r2SCAN predicts that BaPdGaSn [No. 160] has a reflectance at 450 nm of 37 %, a reflectance at 550 nm of 41 %, a reflectance at 633 nm of 53 % and a reflectance at 650 nm of 52 %.
r2SCAN gives Pt₅InGa [No. 123] a reflectance at 450 nm of 62 %, a reflectance at 550 nm of 60 %, a reflectance at 633 nm of 58 % and a reflectance at 650 nm of 58 %.
r2SCAN gives SrAl₁₂ [No. 139] a reflectance at 450 nm of 86 %, a reflectance at 550 nm of 85 %, a reflectance at 633 nm of 84 % and a reflectance at 650 nm of 84 %.
r2SCAN predicts that Ba₂AlSi [No. 38] has a reflectance at 450 nm of 44 %, a reflectance at 550 nm of 39 %, a reflectance at 633 nm of 39 % and a reflectance at 650 nm of 40 %.